DFT results

Compound & Space group & System & Theory & Remark & Isotropic hyperfine coupling constant of ⁶⁷Zn [MHz] & b(⁶⁷Zn) (hyperfine convention A∥ = a + 2b) [MHz] \\
\hline
zincite (zinc oxide) & - & Fe substitutional on Zn (Fe$_{Zn}$), charge +1, spin 5/2, about C3v symmetry, nucleus: Zn with 4 O at 1.95 to 2.04 Å, 3.24 Å from the atom with the most spin, mean of 3 alike & DD-PBE0 on HSE06 geometries & the isotropic part lacks core polarization & 0.34 & 0.19 \\
IGZO & #10 & Sn–N complex (Sn$_{Ga}$–N$_{O}$), Ga and Zn ordered in rows, charge +1, spin 1/2, on the O site with 2 Ga and 2 Zn at a mean 2.03 Å, about C1 symmetry, nucleus: Zn with 4 O at 1.93 to 2.04 Å, 2.52 Å from the atom with the most spin & HSE06 & the isotropic part lacks core polarization & -18.5 & 2.37 \\